DFT (PBEsol) predicts that a carbon substitutional on oxygen (C_{O}) in alpha-Ga2O3 (q = -1, spin S = 1/2) has a distance from C to Ga (the 2 nearest Ga) of 1.92 Å, a stretching force constant between C and Ga (the 2 nearest Ga) of 12.5 eV/Å², a distance from C to Ga (the 3rd to 4th nearest Ga) of 2.04 Å and a stretching force constant between C and Ga (the 3rd to 4th nearest Ga) of 5.0 eV/Å².